gas-phase dissociative ionization e⁻ + SbCl3(py) → SbCl2(py)⁺ + Cl + 2 e⁻, py: pyridine by ωB97M-V//ωB97X-D3(BJ) (remark: not checked against measurements) => thermodynamic threshold energy at 0 K 9.41 eV
monoclinic ZrO2(010) between TiN(001) electrodes with 5.5 more O per nm², Ti atom (bonded to 4 O at 1.75 to 2.09 Å and 2 N at 2.13 to 2.27 Å; bonded to the added O; 1.2 Å outside the electrode's outer plane) at interstitial O (2.5 Å into the monoclinic ZrO2(010) from the electrode's outer plane) in a stack by PBEsol ΔSCF on r2SCAN geometries (remark: atoms' shifts narrowly missed their lab check; one small model of the interface; includes a wider rearrangement of the stack; atoms move off their sites) => defect-induced shift in the Ti 2p binding energy of the same atom 0.34 eV, Ti 2p binding-energy shift excluding final-state screening, vs. the same atom with no defect -0.02 eV, final-state contribution to the Ti 2p core-level shift relative to the same atom without the defect 0.36 eV
bare Ir(111) slab, C atom (bonded to 2 H, N and C; one of 4 alike) of intact adsorbed Hf(NEtMe)4, coverage 0.63 per nm² by RPBE ΔSCF on r2SCAN+rVV10 geometries (remark: not checked against measurements; a charge-transfer final state, so the main line may lie higher) => core-level C 1s binding-energy shift (relative to C bonded to 2 H, N and C in gaseous Hf(NEtMe)4, after adding the adsorbate-free surface's work function) 0.15 eV
polar o-HfO2 with 12.5% of the cations replaced by Gd and 3.12% of the O sites left vacant as compensation, (001) film at 0% biaxial strain, one quasi-random Hf28Gd4O62 cell, uniform polarization reversal with oxygen crossing the cation planes, through Pbcm by GGA-PBEsol (remark: the same calculation in r2SCAN+rVV10 missed its lab check; real films switch at far lower fields) => Ec (intrinsic, max. path slope, forward) 21.2 MV/cm, backward intrinsic coercive field (maximum-slope estimate from the switching path) 30.5 MV/cm
gallium nitride, rhenium on the gallium site, charge +2, 2 unpaired electrons by HSE06 hybrid DFT (remark: from a small supercell, whose images affect the defect strongly) => Re–N distance to the 3 nearest N neighbors 1.92 Å, stretching force constant between rhenium and each of its 3 nearest nitrogen atoms 16.5 eV/Å², interatomic distance r(Re–N) to the 4th closest N atom 1.94 Å, Re–N stretching force constant for the 4th nearest N atom 15.1 eV/Å²
Ga-Zn-O in the amorphous phase (Ga:Zn at. ratio 1:1), O atom (bonded to 2 Ga and 1 Zn; 3.10 Å from the defect) at an O vacancy (charge +2; the missing O was bonded to 2 Ga and 2 Zn; nearest metals Ga at 1.8 Å, Ga at 2.0 Å, Zn at 2.1 Å, Zn at 2.6 Å and Zn at 3.4 Å) by r2SCAN meta-GGA (remark: such values missed their lab check; a learned potential made the glass) => ¹⁷O quadrupolar coupling constant C_Q 4.64 MHz, electric-field-gradient (EFG) asymmetry η 0.06
V at the Σ19 (116)[1-10] symmetric tilt grain boundary in bcc Mo, one solute atom per 0.61 nm² by RPBE (remark: only its sign in r2SCAN was checked against measurements) => Rice-Wang strengthening energy per solute atom (positive = strengthening, negative = embrittling), solute in its most stable site on either fracture surface 0.38 eV
InAs(110) (clean surface), etch step Br2(g) → Br (on 1 As) + Br (on 1 In) (Br2 breaking its Br-Br bond), 1.57 nm² cell by r2SCAN+rVV10 (remark: the saddle may be that of another motion) => zero-point energy correction to the barrier relative to the adsorbed reactant 0.00 eV, zero-point energy correction to the TS energy with respect to the isolated reactants 0.01 eV
vapor-phase ligand metathesis of WHF5 with AlH3 giving WH2F4 and AlH2F by PBE0-D3(BJ)//ωB97X-D3(BJ) (remark: not checked against measurements) => enthalpy of reaction at 298 K -97.3 kJ mol⁻¹
amorphous oxide with a metal composition of In:Ga:Zn = 1:4:1, Zn atom (neighbours O at 1.90, 1.94, 1.96 and 2.00 Å; nearest metal Ga at 2.88 Å), defect-free, quenched sample 6 by r2SCAN ΔSCF (remark: not checked against measurements; a learned potential made the glass) => Zn 2p BE shift vs. mean Zn BE of the defect-free film -0.08 eV
germanium, complex of substitutional tin and substitutional carbon, at the measured lattice, charge 0, C3v symmetry, local vibrational mode: the highest of 2, 2-fold degenerate by r2SCAN meta-GGA => ω_harm 525 cm-1, harmonic vibrational frequency (64-site supercell, single k-point) 541 cm-1, harmonic LVM frequency (defect carbon as ¹³C instead of ¹²C) 506 cm-1
ordered Hf0.5Zr0.5O2 (Pc, No. 7), complex of tantalum on the hafnium site and strontium on the hafnium site, polar orthorhombic phase, Hf and Zr in alternate (001) planes, charge -2, spin 1/2, about C1 symmetry, nucleus: Sr with 8 O at 2.26 to 3.08 Å, part of the defect, 3.52 Å from the atom with the most spin by HSE06 hybrid DFT => site spin magnetisation (Voronoi-cell integration) 0.000 electrons